Calculated properties

Calculations on pyrochlore Y2Ge2O7 (space group Fd-3m) (bands: hse06, direction: fastest, kelvin: 300, field: 100, length: 50) with ensemble Monte Carlo (on r2SCAN's valleys corrected by HSE06) yield a peak electron drift velocity of 2.11 10⁷ cm/s, a v_drift (electrons, F = 100 kV/cm) of 1.05 10⁷ cm/s and a mean electron velocity over the first 50 nm of travel (E = 100 kV/cm) of 1.00 10⁷ cm/s.
With r2SCAN+rVV10, we obtain for Bi3 Cs1 Ti3 (space group C2/m) (remark: the magnetic order is undecided) a magnetic moment per atom of 0.0 μ_B/atom.
Calculations on ErCuO2 (space group R-3m) with DD-r2SCANH (remark: 4f levels left out) yield a calculated VBM–CBM gap of 4.6 eV.
With HSE06, we obtain for Ge3 Si5 (space group P3̄m1) a calculated lowest direct bandgap of 0.92 eV and a calculated E_gap with SO coupling of 0.37 eV.